First-principles data

We ran transition-state theory on rev-vdW-DF2//r²SCAN+rVV10 on the reaction O-H* + MoCl5 → O-MoCl4* + HCl at a full inhibitor layer of (dimethylamino)dimethyl(3,3,3-trifluoropropyl)silane (bound by SiMe2(C2H4CF3)(NMe2) + H* → SiC5H10F3* + C2H7N; 2.1 per nm²) on amorphous SiO2 with 4.1 OH per nm² (1.45 nm² cell, gas at 10 Pa) (remark: not checked against measurements; an unconfirmed saddle; one patch of a glass that a learned potential made; the slab has a lower form; with estimated vibrations) and found that its Arrhenius activation energy of the surface reaction starting from the adsorbed state at 400 °C is 1.12 eV, its log10 of the rate constant from the adsorbed state in s⁻¹ at 400 °C is 3.8, its log10 k_r (reverse reaction, k_r in s⁻¹) at 400 °C is 11.2 and its log10 of the reaction probability at 400 °C is -10.1.
When the reaction O-H* + InCp → O-In* + CpH (InCp = (cyclopentadienyl)indium) at a full inhibitor layer of aniline (bound by aniline + OH* → C6H6N* + H2O; 4.5 per nm²) on amorphous Al2O3 with 7.2 OH per nm² (1.11 nm² cell, gas at 10 Pa) is calculated with transition-state theory on HSE06-D3(BJ)//r²SCAN+rVV10 (remark: not checked against measurements; one patch of a glass that a learned potential made; the slab has a lower form; with estimated vibrations), the Arrhenius activation energy of the surface reaction starting from the adsorbed state at 250 °C is 1.91 eV, the log10 of the rate constant from the adsorbed state in s⁻¹ at 250 °C is -5.9, the log10 k_r (reverse reaction, k_r in s⁻¹) at 250 °C is -2.3 and the log10 of the reaction probability at 250 °C is -19.6.
We ran transition-state theory on rev-vdW-DF2//r²SCAN+rVV10 on the reaction Hf(MeCp)2Me(OMe) → Hf(MeCp)2(OMe)* + Me* (Hf(MeCp)2Me(OMe) = methoxo(methyl)bis(methylcyclopentadienyl)hafnium) at a full inhibitor layer of aniline (bound by aniline → C6H6N* + ½ H2; 2.7 per nm²), less one molecule per cell, on clean W(110) (10 Pa gas pressure, 1.48 nm² cell) (remark: not checked against measurements; a lower path may exist; an unconfirmed saddle; with estimated vibrations) and found that its Arrhenius activation energy of the surface reaction starting from the adsorbed state at 250 °C is 0.77 eV, its log10 of the rate constant from the adsorbed state in s⁻¹ at 250 °C is 2.3 and its log10 of the site-normalised forward rate (s⁻¹) at 250 °C, reverse step neglected is -3.7.
When the reaction N-H* + Hf(NMe2)4 → N-Hf(NMe2)3* + HNMe2 (Hf(NMe2)4 = tetrakis(dimethylamido)hafnium) at a full inhibitor layer of benzoic acid (bound by PhCOOH + NH2* → C7H5O2* + NH3; 4.3 per nm²) on NH2/NH-terminated amorphous Si3N4 (4.3 NH2/nm², 4.3 NH/nm²) (10 Pa gas pressure, 1.16 nm² cell) is calculated with transition-state theory on rev-vdW-DF2//r²SCAN+rVV10 (remark: not checked against measurements; from a constrained structure, not a true saddle; its edge-sharing tetrahedra may be unusually reactive; one patch of a glass that a learned potential made; the slab has a lower form; with estimated vibrations), the Arrhenius activation energy of the surface reaction starting from the adsorbed state at 250 °C is 8.28 eV, the log10 of the rate constant from the adsorbed state in s⁻¹ at 250 °C is -71.2 and the log10 of the reaction probability at 250 °C is -84.9.